Computed values

Within optB88-vdW//rev-vdW-DF2, the reaction Ru(Me-amd)2(CO)2(g) + 1/2 SiH(CH3)3(g) → Ru(s) + 1/2 Si(CH3)3(N(C(CH3)(NCH3))(CH3))(g) + 2 CH3NHCHCH2(g) + 2 CO(g) + 1/2 N2(g) (Me-amd: N,N'-dimethylacetamidinate) (remark: this method missed its lab check, putting depositions too far uphill) is found to have a reaction free energy ΔG(T = 200 °C, pi = 1 bar for each gas) of -0.08 eV.